Calculated properties

Formula & Space group & Case & Method & Remark & Mean electron mass [m_e] & experiment \\
\hline
3R-CuInO$_2$ & - & - & GGA-PBEsol & - & 0.50 & - \\
CuAlF$_4$ & P$\bar{4}$3m, #215 & P = 6 GPa & GGA-PBEsol & - & 0.51 & - \\
MgPb4SSe4 & I4/m & +1% biaxial strain in the (001) plane & SG4 & - & 0.19 & - \\
C10H8I2N2Pt & C2/c & - & HISS+SOC & doubtful & 2.59 & - \\
B1 SrO & - & - & GGA-PBEsol & - & 0.50 & electron mass 0.77 m_e (polaron, Hall mobility) \\
ScTlTe$_2$O$_8$ & P$\bar{3}$m1, #164 & - & r2SCAN meta-GGA & doubtful & 0.97 & - \\
NaNCO & R3m, #160 & - & HSE06 hybrid DFT & - & 0.65 & - \\
PbMnZnF6 & P312 & - & BEEF-vdW & - & 0.62 & - \\
SrCaTi4O10 & P1 & -3% biaxial strain in the (100) plane, other dimensions held & GGA-PBEsol & - & 1.13 & - \\
Hg2Cd6S7Se & P3m1 & - & GGA-PBEsol & doubtful: the gap is so narrow that the bands may be inverted & 0.06 & - \\
BeAsP & Pna21 & - & r2SCAN meta-GGA & - & 0.45 & - \\
LiSr$_2$AuO$_4$ & P4/mmm, #123 & - & TASK & - & 1.46 & - \\
InScAl$_2$N$_4$ & P3m1, #156 & - & GGA-PBEsol & - & 0.28 & - \\
C$_{10}$Br$_8$N$_2$ & P2$_1$/c, #14 & - & r2SCAN+D3(BJ)-ATM & doubtful & 2.77 & - \\
Cu$_3$NbSeTe$_3$ & R3m, #160 & - & HSE06 hybrid DFT & - & 0.98 & - \\
C$_8$H$_6$Te$_2$ & P2$_1$/c, #14 & P = 2 GPa & r2SCAN meta-GGA & - & 1.60 & - \\
melilite-type Ca$_2$ZnGe$_2$O$_7$ & - & - & r2SCAN meta-GGA & - & 0.41 & - \\
C$_4$O$_2$S$_4$ & P2$_1$/c, #14 & - & HSE06+D3 & - & 1.78 & - \\
Mg3Pb3Se5Te & P3m1 & - & HSE06 hybrid DFT & - & 0.75 & - \\
BeNa2F4 & I-42m & - & TASK & - & 0.66 & - \\
C5H3I2N & Fmm2 & at 2 GPa & DFT-LDA & - & 0.70 & - \\
C5BCl2MnO5 & Fdd2 & at 3 GPa & rVV10 & - & 1.91 & - \\
C3H9ClSi & P21/m & at 1 GPa & HSE06+D3 & - & 0.55 & - \\
NaLaRuH$_6$ & F$\bar{4}$3m, #216 & - & GGA-PBEsol & - & 0.69 & - \\
CaSnC$_2$O$_6$ & R$\bar{3}$, #148 & -1.5% (0001) biaxial strain & MGGAC & - & 1.12 & - \\
GeSn$_3$S$_7$Se & R3m, #160 & lattice parameters set to HfSn$_3$S$_7$Se values & GGA-PBEsol & - & 0.43 & - \\
CH4N2Se & P21212 & at 1 GPa & HSE06+D3 & - & 1.15 & - \\
Cs$_2$NaLi$_2$Br$_5$ & P1, #1 & uniaxially strained by -1.5% along [100] & GGA-PBEsol & - & 0.36 & - \\
C12H16Cl4N2O6Pt & P-1 & at 4 GPa & r2SCAN+D3(BJ) & - & 1.57 & - \\
C$_7$H$_7$NO$_2$S$_4$ & P2$_1$/c, #14 & - & r2SCAN+rVV10 & doubtful & 3.54 & - \\
Pb3CdSeTe3 & Cm & - & GLLB-SC & - & 0.21 & - \\
BaSrLaTaO$_6$ & Cm, #8 & uniaxially strained by -3% along [001] & GGA-PBEsol & - & 0.81 & - \\